First-principles data

At the r²SCAN level, KHfTe2 (R3m, #160) shows an a of 4.134 angstrom, a c lattice constant of 25.26 angstrom, a mass per unit volume of 6.300 g/cm³, an avg. NN distance rNN of 3.054 angstrom and a mean K–neighbor distance (6 nearest neighbors) of 3.469 angstrom.